According to harmonic transition-state theory on RPBE//rev-vdW-DF2, the reaction AlH3(N(CH3)3)* → AlH3* + N(CH3)3* on Ir(111) precovered with 1.9 hfac per nm² (1.61 nm² cell, hfac: hexafluoroacetylacetonate) (remark: it may split as it lands; the barrier may be too high, as the path starts above the reactants' lowest state; only an estimate, as no saddle converged; may be too fast, as any rise to the separated fragments isn't counted; further bonds break past the saddle) has a log10 of the forward rate constant in s⁻¹ (200 °C) of -12.8, a log10 of the forward rate constant in s⁻¹ (300 °C) of -8.3 and a log10 of the forward rate constant in s⁻¹ (400 °C) of -5.1.
According to harmonic transition-state theory on r2SCAN+rVV10//rev-vdW-DF2, *Al(C2H5)Cl → *Al(C2H5) + *Cl on NiAl(100) (Al-terminated) (remark: the same calculation in rev-vdW-DF2 missed its lab check on barriers) has a log10 of the forward rate constant in s⁻¹ (200 °C) of 10.9, a log10 of the forward rate constant in s⁻¹ (300 °C) of 11.2, a log10 of the forward rate constant in s⁻¹ (400 °C) of 11.4 and a log10 of the backward rate constant in s⁻¹ (300 °C, per site at unit coverages) of 6.0.
According to harmonic transition-state theory on rev-vdW-DF2, Rh(acac)(CO)2(a) → Rh(CO)2(a) + acac(a) on Al-covered Rh(111), 11.4 Al per nm² (1.57 nm² cell, acac: acetylacetonate) (remark: this method missed its lab check on clean surfaces' barriers; the surface itself rearranges; a bond is so stretched that an adsorbate may be little more than its pieces; it may split as it lands; the layer has a lower arrangement that the search missed; the barrier may be far too high, as the path may not begin at the reactant's lowest pose; the layer rearranges into a higher form than its reference, and a lower one may exist; the search may have missed a lower arrangement of the layer; may be too fast, as any rise to the separated fragments isn't counted) has a log10 of the forward rate constant in s⁻¹ (200 °C) of 7.7, a log10 of the forward rate constant in s⁻¹ (300 °C) of 8.5 and a log10 of the forward rate constant in s⁻¹ (400 °C) of 9.1.
According to harmonic transition-state theory on r2SCAN+rVV10//rev-vdW-DF2, the reaction Al(C2H5)(Cp)* → Al(Cp)* + C2H5* on Al/Rh-terminated RhAl(110) (remark: the same calculation in rev-vdW-DF2 missed its lab check on barriers; an adsorbate's ring lies on the surface, and has nearly left its metal) has a log10 of the forward rate constant in s⁻¹ (200 °C) of 0.6, a log10 of the forward rate constant in s⁻¹ (300 °C) of 2.9 and a log10 of the forward rate constant in s⁻¹ (400 °C) of 4.6.
According to harmonic transition-state theory on RPBE//rev-vdW-DF2, CH3N(CH3)NH* dissociation into N(CH3)2* and NH* on the Hf/N-terminated HfN(100) surface has a log10 of the forward rate constant in s⁻¹ (200 °C) of 6.6, a log10 of the forward rate constant in s⁻¹ (300 °C) of 7.8, a log10 of the forward rate constant in s⁻¹ (400 °C) of 8.7 and a log10 of the backward rate constant in s⁻¹ (300 °C, per site at unit coverages) of -8.1.
According to harmonic transition-state theory on rev-vdW-DF2, CH3CHCH* dissociating to CH3CCH* + H* on Al/Cu-terminated η2-CuAl(001) (b < c < a) (remark: this method missed its lab check on barriers) has a log10 of the forward rate constant in s⁻¹ (200 °C) of 3.6, a log10 of the forward rate constant in s⁻¹ (300 °C) of 5.1, a log10 of the forward rate constant in s⁻¹ (400 °C) of 6.2 and a log10 of the backward rate constant in s⁻¹ (300 °C, per site at unit coverages) of 5.8.
According to harmonic transition-state theory on optB88-vdW//rev-vdW-DF2, the reaction AlH2(Me-amd)* → AlH(Me-amd)* + H* on Al-terminated Ni2Al3(10-11) (Me-amd: N,N'-dimethylacetamidinate) (remark: the same calculation in rev-vdW-DF2 missed its lab check on barriers) has a log10 of the forward rate constant in s⁻¹ (200 °C) of 6.6, a log10 of the forward rate constant in s⁻¹ (300 °C) of 7.8, a log10 of the forward rate constant in s⁻¹ (400 °C) of 8.7, a log10 of the backward rate constant in s⁻¹ (300 °C, per site at unit coverages) of 6.9 and a log10 of the reaction probability per collision from the gas (300 °C) of 0.0.
At the harmonic transition-state theory on optB88-vdW//rev-vdW-DF2 level, the reaction N2O* → NO* + N* on Mo(110) precovered with 1.8 CH2CHCHCH2 per nm² (1.12 nm² cell) (remark: the same calculation in rev-vdW-DF2 missed its lab check on clean surfaces' barriers; the layer rearranges into a higher form than its reference, and a lower one may exist; an adsorbed state may be short-lived; it may split as it lands; the layer has a lower arrangement that the search missed) shows a log10 of the forward rate constant in s⁻¹ (200 °C) of 8.6, a log10 of the forward rate constant in s⁻¹ (300 °C) of 9.4 and a log10 of the forward rate constant in s⁻¹ (400 °C) of 9.9.
At the harmonic transition-state theory on optB88-vdW//rev-vdW-DF2 level, the reaction Al(Me-amd)(C2H5)2* → Al(C2H5)2* + Me-amd* on Al/Cu-terminated θ-CuAl2(101) (Me-amd: N,N'-dimethylacetamidinate) (remark: the same calculation in rev-vdW-DF2 missed its lab check on barriers) shows a log10 of the forward rate constant in s⁻¹ (200 °C) of 11.2, a log10 of the forward rate constant in s⁻¹ (300 °C) of 11.5, a log10 of the forward rate constant in s⁻¹ (400 °C) of 11.8, a log10 of the backward rate constant in s⁻¹ (300 °C, per site at unit coverages) of 12.5 and a log10 of the reaction probability per collision from the gas (300 °C) of 0.0.
At the harmonic transition-state theory on RPBE//rev-vdW-DF2 level, the reaction Ru(cyclo[C(C(CH3)2)CHCHC(CH3)CHCH])(tmm)* → Ru(tmm)* + cyclo[C(C(CH3)2)CHCHC(CH3)CHCH]* on Ru(0001) (tmm: trimethylenemethane) (remark: an adsorbate's ring lies on the surface, and has nearly left its metal) shows a log10 of the forward rate constant in s⁻¹ (200 °C) of 1.4, a log10 of the forward rate constant in s⁻¹ (300 °C) of 3.3 and a log10 of the forward rate constant in s⁻¹ (400 °C) of 4.6.
According to harmonic transition-state theory on rev-vdW-DF2, the reaction CH3N* → CH2N* + H* on Sc/Si-terminated ScSi(010) (axes c < a < b) (remark: this method missed its lab check on barriers) has a log10 of the forward rate constant in s⁻¹ (200 °C) of 7.3, a log10 of the forward rate constant in s⁻¹ (300 °C) of 8.3, a log10 of the forward rate constant in s⁻¹ (400 °C) of 9.0 and a log10 of the backward rate constant in s⁻¹ (300 °C, per site at unit coverages) of 6.6.
At the harmonic transition-state theory on optB88-vdW//rev-vdW-DF2 level, the reaction Mo(NH)(PF3)3* → Mo(NH)(PF3)2* + PF3* on Mo/N-terminated β-Mo2N(001) (remark: the same calculation in rev-vdW-DF2 missed its lab check on barriers; only an estimate, as no saddle converged) shows a log10 of the forward rate constant in s⁻¹ (200 °C) of 12.7, a log10 of the forward rate constant in s⁻¹ (300 °C) of 12.7, a log10 of the forward rate constant in s⁻¹ (400 °C) of 12.7 and a log10 of the backward rate constant in s⁻¹ (300 °C, per site at unit coverages) of 12.6.
According to harmonic transition-state theory on optB88-vdW//rev-vdW-DF2, dissociation of adsorbed CH4 into CH3* and H* on Al-terminated ZrAl3(110) (D0₂₃ structure) (remark: the same calculation in rev-vdW-DF2 missed its lab check on barriers) has a log10 of the forward rate constant in s⁻¹ (200 °C) of -3.0, a log10 of the forward rate constant in s⁻¹ (300 °C) of -0.6, a log10 of the forward rate constant in s⁻¹ (400 °C) of 1.1, a log10 of the backward rate constant in s⁻¹ (300 °C, per site at unit coverages) of 1.5 and a log10 of the reaction probability per collision from the gas (300 °C) of -11.7.
According to harmonic transition-state theory on r2SCAN+rVV10//rev-vdW-DF2, the reaction AlH(Cp)* → AlH* + (Cp)* on Al/Ru-terminated RuAl(110) (remark: the same calculation in rev-vdW-DF2 missed its lab check on barriers; an adsorbate's ring lies on the surface, and has nearly left its metal; the slab's lower magnetic state isn't used) has a log10 of the forward rate constant in s⁻¹ (200 °C) of 8.7, a log10 of the forward rate constant in s⁻¹ (300 °C) of 9.7 and a log10 of the forward rate constant in s⁻¹ (400 °C) of 10.4.
At the harmonic transition-state theory on RPBE//rev-vdW-DF2 level, the reaction IrCl(CO)3* → IrCl(CO)2* + CO* on Si-terminated IrSi(011) (axes b < a < c) precovered with 19.1 Ir per nm² (lateral cell area: 1.57 nm²) (remark: an adsorbed state may be short-lived; it may split as it lands; may be too fast, as any rise to the separated fragments isn't counted) shows a log10 of the forward rate constant in s⁻¹ (200 °C) of 12.3, a log10 of the forward rate constant in s⁻¹ (300 °C) of 12.3 and a log10 of the forward rate constant in s⁻¹ (400 °C) of 12.4.
At the harmonic transition-state theory on optB88-vdW//rev-vdW-DF2 level, the reaction Ti(CH3)2Cp2* + H* → Ti(CH3)2(Cp)* + CpH* on Si-terminated C54-TiSi2(111) precovered with 13.2 H per nm² (lateral cell area: 1.82 nm²) (remark: the same calculation in rev-vdW-DF2 missed its lab check on clean surfaces' barriers; the surface itself rearranges; the layer rearranges into a lower form than its reference; the layer has a lower arrangement that the search missed; the search may have missed a lower arrangement of the layer; may include a further rebuilding of the surface; only an estimate, as no saddle converged; may be too fast, as any rise to the separated fragments isn't counted) shows a log10 of the forward rate constant in s⁻¹ (200 °C, per site at unit coverages) of -4.5, a log10 of the forward rate constant in s⁻¹ (300 °C, per site at unit coverages) of -1.3 and a log10 of the forward rate constant in s⁻¹ (400 °C, per site at unit coverages) of 0.9.
At the harmonic transition-state theory on optB88-vdW//rev-vdW-DF2 level, the elementary step CH3OH* → CH2OH* + H* on the Si-terminated ZrSi2(021) surface, axes c < a < b (remark: the same calculation in rev-vdW-DF2 missed its lab check on barriers) shows a log10 of the forward rate constant in s⁻¹ (200 °C) of -2.6, a log10 of the forward rate constant in s⁻¹ (300 °C) of -0.1, a log10 of the forward rate constant in s⁻¹ (400 °C) of 1.7, a log10 of the backward rate constant in s⁻¹ (300 °C, per site at unit coverages) of -5.6 and a log10 of the reaction probability per collision from the gas (300 °C) of -9.9.
At the harmonic transition-state theory on rev-vdW-DF2 level, the reaction SiH3CH3* → CH3* + SiH3* on Si-terminated CoSi2(111) precovered with 4.0 (Cp) per nm² (lateral cell area: 1.49 nm²) (remark: this method missed its lab check on clean surfaces' barriers; the layer has a lower arrangement that the search missed; the barrier may be too high, as the path starts above the reactants' lowest state; a structure isn't fully relaxed; the barrier may be too low, as DFT didn't follow the whole path) shows a log10 of the forward rate constant in s⁻¹ (200 °C) of -14.4, a log10 of the forward rate constant in s⁻¹ (300 °C) of -9.5, a log10 of the forward rate constant in s⁻¹ (400 °C) of -6.0 and a log10 of the reaction probability per collision from the gas (300 °C, if the layer doesn't block it) of -22.0.
At the harmonic transition-state theory on optB88-vdW//rev-vdW-DF2 level, W(CO)4* → W(CO)3* + CO* on W(110) (remark: the same calculation in rev-vdW-DF2 missed its lab check on barriers; a ligand is bound by another atom than usual) shows a log10 of the forward rate constant in s⁻¹ (200 °C) of 5.1.
According to harmonic transition-state theory on optB88-vdW//rev-vdW-DF2, the reaction Si2H6* + Cl* → SiH3SiH2* + HCl* on Ru/Si-terminated CsCl-type RuSi(110) precovered with 7.2 Cl per nm² (lateral cell area: 0.97 nm²) (remark: the same calculation in rev-vdW-DF2 missed its lab check on clean surfaces' barriers; the surface itself rearranges; the layer rearranges into a higher form than its reference, and a lower one may exist; the barrier may be far too high, as the path may not begin at the reactant's lowest pose) has a log10 of the forward rate constant in s⁻¹ (200 °C, per site at unit coverages) of -0.5, a log10 of the forward rate constant in s⁻¹ (300 °C, per site at unit coverages) of 2.1 and a log10 of the forward rate constant in s⁻¹ (400 °C, per site at unit coverages) of 3.9.
At the harmonic transition-state theory on rev-vdW-DF2 level, the reaction Pt(MeCp)(CH3)* → Pt(MeCp)* + CH3* on Pt(111) (remark: this method missed its lab check on barriers; an adsorbate's ring lies on the surface, and has nearly left its metal) shows a log10 of the forward rate constant in s⁻¹ (200 °C) of 6.9, a log10 of the forward rate constant in s⁻¹ (300 °C) of 8.0 and a log10 of the forward rate constant in s⁻¹ (400 °C) of 8.7.
At the harmonic transition-state theory on rev-vdW-DF2 level, the reaction MoH2Cp2* → MoH2(Cp)* + (Cp)* on Si-terminated tetragonal MoSi2(112) precovered with 3.6 N(CH3)2 per nm² (1.65 nm² cell) (remark: this method missed its lab check on clean surfaces' barriers; a lower path may have been missed; DFT didn't follow the whole path; may be too fast, as any rise to the separated fragments isn't counted) shows a log10 of the forward rate constant in s⁻¹ (200 °C) of -4.4, a log10 of the forward rate constant in s⁻¹ (300 °C) of -1.3, a log10 of the forward rate constant in s⁻¹ (400 °C) of 0.9 and a log10 of the reaction probability per collision from the gas (300 °C, if the layer doesn't block it) of -15.5.